Calculated properties

## WMoSe4 [P-6m2]
rev-vdW-DF2 results
density: 8.01 g cm⁻³
energy relative to competing phases: 3 meV per atom

## Sn2OIF [P21/m]
r2SCAN results
density: 5.68 g cm⁻³
energy relative to competing phases: 52 meV per atom
cohesive energy (E_coh): 3.69 eV/atom

## CaCu3Co4O12 [Im-3]
r2SCAN results
density: 6.21 g cm⁻³
energy relative to competing phases: 12 meV per atom
cohesive energy (E_coh): 4.60 eV/atom
DOS(EF): 0.48 per eV per atom

## CuTe5 [P-3m1]
rev-vdW-DF2 results
density: 7.03 g cm⁻³
energy relative to competing phases: 43 meV per atom
DOS(EF): 0.56 per eV per atom

## La5PdSe4 [I4/mmm]
r²SCAN+rVV10 results
density: 6.58 g cm⁻³
energy relative to competing phases: 37 meV per atom
cohesive energy (E_coh): 5.57 eV/atom
DOS(EF): 0.69 per eV per atom

## Na2Al4O7 [P-3]
r2SCAN results
density: 3.30 g cm⁻³
cohesive energy (E_coh): 5.76 eV/atom

## Ir2CoGa [Fm-3m]
r2SCAN results
density: 15.98 g cm⁻³
energy relative to competing phases: 33 meV per atom
cohesive energy (E_coh): 5.64 eV/atom
DOS(EF): 1.02 per eV per atom

## Zr4Au2B [Fd-3m]
PBEsol results
density: 9.89 g cm⁻³
energy relative to competing phases: 92 meV per atom
DOS(EF): 1.03 per eV per atom

## Sr2InO(OH)3 [R3m]
r2SCAN results
density: 3.87 g cm⁻³
energy relative to competing phases: 99 meV per atom
cohesive energy (E_coh): 4.28 eV/atom

## PtBP [Cmc21], no spin
HSE06 results
density: 10.21 g cm⁻³

## Cs4MgZn5Te8 [P-42m]
r2SCAN results
density: 5.03 g cm⁻³
energy relative to competing phases: 26 meV per atom
cohesive energy (E_coh): 2.57 eV/atom

## C15 YFe2
r2SCAN results
density: 6.71 g cm⁻³
energy relative to competing phases: 60 meV per atom
cohesive energy (E_coh): 4.44 eV/atom
DOS(EF): 1.15 per eV per atom

## NiBeSi [P4/nmm]
r2SCAN results
density: 4.49 g cm⁻³
cohesive energy (E_coh): 4.51 eV/atom
DOS(EF): 0.374 per eV per atom

## Cu2Ge2AsP3 [Pmn21]
r2SCAN results
density: 4.79 g cm⁻³
energy relative to competing phases: 58 meV per atom
cohesive energy (E_coh): 3.64 eV/atom
DOS(EF): 0.35 per eV per atom

## DyCo2B2 [I4/mmm]
r2SCAN results
density: 8.62 g cm⁻³
energy relative to competing phases: -44 meV per atom
DOS(EF): 0.28 per eV per atom

## YThB5 [Pnma]
r2SCAN results
density: 6.86 g cm⁻³
energy relative to competing phases: 9 meV per atom
cohesive energy (E_coh): 6.48 eV/atom
DOS(EF): 0.21 per eV per atom

## LiSi2As3 [Cmc21]
LDA results
density: 3.82 g cm⁻³

## LiAl2 [P63/mmc]
r2SCAN results
density: 1.86 g cm⁻³
energy relative to competing phases: 66 meV per atom
cohesive energy (E_coh): 2.99 eV/atom
DOS(EF): 0.29 per eV per atom

## Ho2TcH6 [Fm-3m]
r2SCAN results
density: 8.20 g cm⁻³
energy relative to competing phases: 28 meV per atom
DOS(EF): 0.40 per eV per atom

## YAlN2 [P3121]
r2SCAN results
density: 4.55 g cm⁻³
energy relative to competing phases: 144 meV per atom
cohesive energy (E_coh): 5.97 eV/atom

## boron oxyfluoride (BOF) [Pbca]
r2SCAN results
density: 2.65 g cm⁻³
energy relative to competing phases: -12 meV per atom
cohesive energy (E_coh): 6.06 eV/atom

## scandium monosulfide (ScS) [P-6m2]
r2SCAN results
density: 3.58 g cm⁻³
energy relative to competing phases: 52 meV per atom
cohesive energy (E_coh): 5.56 eV/atom
DOS(EF): 0.54 per eV per atom
measured: ScS (Fm-3m): density = 3.59 g/cm³ (pycnometry)

## Ra3GaN3 [P21/c]
r2SCAN results
density: 8.49 g cm⁻³
energy relative to competing phases: 74 meV per atom
cohesive energy (E_coh): 3.52 eV/atom

## BaCu2As4 [I4/mmm]
r²SCAN+rVV10 results
density: 6.01 g cm⁻³
energy relative to competing phases: 77 meV per atom
cohesive energy (E_coh): 3.64 eV/atom
DOS(EF): 0.26 per eV per atom